First-principles data

Sn2P3O10 (P21/m, no. 11) by DFT (r2SCAN) -> ΔH_f -2.04 eV atom⁻¹